| Compound | System | Theory | Remark | E<sub>b</sub> (positive = bound) vs. 2 isolated interstitial H atoms 3.5 Å into a-HfO<sub>2</sub>, E<sub>F</sub> at midgap of a-La<sub>2</sub>O<sub>3</sub> [eV] |
|---|---|---|---|---|
| missing O atom with 2 H atoms added, near the boundary of amorphous La<sub>2</sub>O<sub>3</sub> on amorphous HfO<sub>2</sub> | depth in a-HfO<sub>2</sub> = 0.5 Å, relative to interface 1 | HSE | one site in one model; a lower structure may be missing; includes a wider rearrangement of the stack; not checked against measurements | 1.25 |